Simulation summary

r²SCAN+U run on LaVO₃ in Imma finished: total magnetic moment per atom = 0.00 μB/atom
PBE run on NiV₂O₆ in P3̄1m finished: total magnetic moment per atom = 0.00 μB/atom
r2SCAN run on LiCuFeF₆ in C2 finished: total magnetic moment per atom = 0.00 μB/atom
r²SCAN+U run on LiSrNiF₆ in Pmmm finished: total magnetic moment per atom = 0.00 μB/atom
r2SCAN run on Li₄AgCl₅ in C2/m finished: total magnetic moment per atom = 0.00 μB/atom
r2SCAN run on CoTaO₄ in I4₁md finished: total magnetic moment per atom = 0.00 μB/atom
HSEsol run on RbAgHgTe2 in P3m1 finished: total magnetic moment per atom = 0.00 μB/atom
PBE run on NaLaPtSn in F-43m finished: total magnetic moment per atom = 0.00 μB/atom
r2SCAN run on ScB₃C in Pbam finished: total magnetic moment per atom = 0.00 μB/atom
PBE run on KZnP in P6₃/mmc finished: total magnetic moment per atom = 0.00 μB/atom
r2SCAN run on Y2HfWO8 in I-4 finished: total magnetic moment per atom = 0.00 μB/atom
r2SCAN run on RbNiFeF₇ in P4mm finished: total magnetic moment per atom = 0.00 μB/atom